According to r²SCAN+rVV10, the (100) surface of InSb3O6 (Pbca) has a specific surface energy of 0.5 J/m^2.
According to r2SCAN meta-GGA, the (310) surface of Y4TaN5 (I4/m) has a specific surface energy of 1.2 J/m^2.
According to r2SCAN meta-GGA, Ag2InGaTe2Se2 (110) (C2, #5) has a specific surface energy of 0.3 J/m^2.
According to r²SCAN+U, Cs7Cu7O12(O2)2 (111) (Cmcm, #63) (remark: may be polar) has a specific surface energy of 0.2 J/m^2.
At the r²SCAN+rVV10 level, the (210) surface of NF3 (nitrogen trifluoride) (Pnma, #62) shows a specific surface energy of 0.1 J/m^2.
According to r²SCAN+rVV10, the (001) surface of Zn4SbPI2 (I-42m) (remark: may be polar) has a specific surface energy of 0.8 J/m^2.
At the r2SCAN meta-GGA level, La12Sc7Ga12SbO48 (01-12) (R-3, #148) shows a specific surface energy of 1.4 J/m^2.
At the r2SCAN meta-GGA level, RbAg2Au3 (010) (Cmmm, #65) shows a specific surface energy of 0.7 J/m^2.
According to GGA-PBEsol, TiSnF6 (110) (C2, #5) has a specific surface energy of 0.2 J/m^2.
At the r²SCAN+rVV10 level, the (10-1) surface of Li2BeSnTe4 (Pm) shows a specific surface energy of 0.3 J/m^2.
According to r²SCAN+rVV10, Cs8Rb3O4 (0001) (P-3m1, #164) has a specific surface energy of 0.1 J/m^2.
At the r2SCAN meta-GGA level, Ta2NiBe3 (10-11) (R-3m, #166) shows a specific surface energy of 2.8 J/m^2.
According to r2SCAN meta-GGA, CaGd2ThAs4 (001) (I4/mmm, #139) has a specific surface energy of 0.7 J/m^2.
At the r2SCAN meta-GGA level, the (010) surface of Ga2SiO5 (P-1) shows a specific surface energy of 0.9 J/m^2.
According to r²SCAN+rVV10, KMg2BiSe (102) (P21/c, #14) has a specific surface energy of 0.5 J/m^2.
At the GGA-PBEsol level, Sc3C4 (101) (I4/m, #87) shows a specific surface energy of 2.0 J/m^2.
According to r2SCAN meta-GGA, Cu7S3Cl4 (11-20) (R3, #146) has a specific surface energy of 0.3 J/m^2.
At the r²SCAN+rVV10 level, SnTe3 (103) (P4/mmm, #123) shows a specific surface energy of 0.3 J/m^2.
According to r²SCAN+rVV10, the (20-23) surface of HgCd2 (P63/mmc) has a specific surface energy of 0.6 J/m^2.
At the r2SCAN meta-GGA level, Rh2Si (20-21) (P-62m, #189) shows a specific surface energy of 2.0 J/m^2.
At the r2SCAN meta-GGA level, the (001) surface of NbO2 (I41/amd) shows a specific surface energy of 0.9 J/m^2.
At the r2SCAN meta-GGA level, Zr3RhIr2In3 (10-10) (P-62m, #189) shows a specific surface energy of 1.8 J/m^2.
At the r2SCAN meta-GGA level, SmNiB4 (121) (Pbam, #55) (spin-paired calculation) shows a specific surface energy of 1.8 J/m^2.
At the r2SCAN meta-GGA level, Ca4LaBiTa2O12 (001) (P21, #4) shows a specific surface energy of 0.8 J/m^2.